Simulation summary

| crystal | symmetry | case | method | E_surf [J/m2] |
|---|---|---|---|---|
| CsCl-type CaTe | - | (100)-oriented surface | r2SCAN+rVV10 | 0.31 |
| Ca3AlO | Pm-3m | (210) surface | DFT-PBEsol | 0.94 |
| Cu2CdSnTe3S | #8 | (010)-oriented surface | r2SCAN+rVV10 | 0.58 |
| CaSb2O4 | P42/mbc | (210) surface | DFT-r2SCAN | 0.48 |